{"compound": "CoCu2", "space_group": "Fm-3m, #225", "system": "Ru replacing Co, dopant: Ru, 25%", "method": "PBEsol", "unit-cell edge length a [angstrom]": 5.487, "average of the 8 shortest interatomic distances from the doping site [angstrom]": 2.438, "atomic volume change ΔΩ/Ω_0 [%]": 3.043}
{"compound": "Zr2CN", "space_group": "P4/mmm, #123", "method": "PBEsol", "unit-cell edge length a [angstrom]": 3.261, "cell parameter along the c axis [angstrom]": 4.609}
{"compound": "Al4Te2SeS", "system": "As replacing S in a sheet, 1 in every 4 substituted", "method": "PBEsol", "remark": "doubtful", "E_vac − E_VBM [eV]": 5.12}
{"compound": "MoSi2-type FeAl2(100) surface", "space_group": "I4/mmm, #139", "system": "7.4 Å thick film", "method": "LDA", "remark": "doubtful", "γ_surf [J m⁻²]": 2.94}
{"compound": "InAlPSb", "space_group": "R3m", "system": "(11-20) surface, 6.3 Å film", "method": "r2SCAN", "theoretical E_g [eV]": 0.29}
{"compound": "InGaAsSb(11-20) surface", "space_group": "P3m1, #156", "system": "6.5 Å thick film", "method": "PBEsol", "E_vac − E_CBM [eV]": 4.39}
{"compound": "Ga2AlN3(11-20) surface", "space_group": "P3m1, #156", "system": "4.7 Å thick film", "method": "PBE0@PBE", "E_vac − E_VBM [eV]": 6.72}
{"compound": "Hf4Ti3IrSi8", "space_group": "Pm, #6", "system": "neutral vacancy on the Si sublattice (site 6 of 8), 32-site supercell", "method": "r2SCAN", "density of states within about 0.4 eV of the Fermi energy [states/eV per atom]": 0.413}
{"compound": "SnPbSi3Ge5", "space_group": "Cm", "method": "PBE", "calculated density [g cm⁻³]": 5.069, "average nearest-neighbour interatomic distance [angstrom]": 2.483, "unit-cell edge length a [angstrom]": 13.73, "b lattice parameter [angstrom]": 4.135, "cell parameter along the c axis [angstrom]": 10.21, "β (conventional cell) [degrees]": 119.0}
{"compound": "Nb3Mo4", "space_group": "C2/m, #12", "method": "PBE", "closest atom–atom distance [angstrom]": 2.734}
{"compound": "Cs2PdI6(100) surface", "space_group": "I4/mmm, #139", "system": "13.3 Å thick film", "method": "HSE06@PBE", "E_vac − E_CBM [eV]": 5.22}
{"compound": "ordered Cd0.2Hg0.8S", "space_group": "Imm2, #44", "method": "HSE06", "theoretical lowest direct band-gap energy E_dir [eV]": 0.699}
{"compound": "InAl3N4", "space_group": "Cm", "system": "neutral N vacancy (site 1 of 4), 32-atom cell, from the pure elements", "method": "PBE", "remark": "doubtful: it includes the strain energy of another functional's geometry", "formation enthalpy [eV]": 2.82}
{"compound": "ordered Ge0.5Sn0.5O2(010) surface", "space_group": "Cmmm, #65", "system": "10.0 Å thick film", "method": "TPSS", "remark": "doubtful: it includes the strain energy of another functional's geometry", "γ_surf [J m⁻²]": 1.12}
{"compound": "ScGaS3", "space_group": "P3m1, #156", "system": "isolated sheet, thickness 1 layer", "method": "LDA", "remark": "doubtful", "E_vac − E_VBM [eV]": 7.14}
{"compound": "CrSiTe3", "system": "isolated sheet", "method": "PBE", "E_vac − E_VBM [eV]": 4.99}
{"compound": "TaNb2Co3Ge2Si", "space_group": "Amm2, #38", "method": "revPBE", "remark": "doubtful: it includes the strain energy of another functional's geometry", "formation energy [eV per atom]": -0.41}
{"compound": "Ge2SbGaTe5", "space_group": "P3m1", "method": "LDA", "formation energy [eV per atom]": -0.11}
{"compound": "Cu3TaSe2S2", "space_group": "Cmm2, #35", "method": "rev-vdW-DF2", "remark": "doubtful", "electron band mass [mₑ]": 1.10}
{"compound": "Ba", "space_group": "Fm-3m", "system": "(111) surface, 7.1 Å film", "method": "WC", "remark": "doubtful: it includes the strain energy of another functional's geometry", "γ_surf [J m⁻²]": 0.32}
{"compound": "L12 Fe3Pt(111) surface", "space_group": "Pm-3m, #221", "system": "6.5 Å thick film", "method": "r2SCAN", "work function Φ [eV]": 4.87}
{"compound": "SnCdSe2", "space_group": "P4/mmm, #123", "method": "PBEsol", "density of states within about 0.4 eV of the Fermi energy [states/eV per atom]": 0.193}
{"compound": "InCl", "space_group": "Cmcm, #63", "system": "neutral vacancy on the Cl sublattice, 24-site supercell", "method": "PBEsol", "mean outward NN displacement Δr around the defect [angstrom]": -0.244, "maximum displacement of a host atom from its unrelaxed position [angstrom]": 0.504}
{"compound": "Li3TlTe3", "space_group": "Pm-3m, #221", "method": "revTPSS", "remark": "doubtful", "density of states within about 0.4 eV of the Fermi energy [states/eV per atom]": 0.339}